Simulation summary

earliest intermediate in the cleavage of the Si-Ge bond joining Si(GeH$_{3}$)$_{2}$(OH) to GeH$_{3}$ (a SiGe cluster model) by aqueous HF with H$_{3}$O⁺, 3 further explicit waters, etchant at 1 mol/L, its parts already together, associative path; at this point: adduct by ωB97M-V/SMD//B3LYP-D4 → Wiberg bond index of the Si–Ge bond to the leaving group 0.96, IAO atomic charge at the Si centre 0.61 e, IAO partial charge of the leaving germanium atom 0.24 e, Wiberg bond order (WBO) of the new silicon–fluorine bond 0.41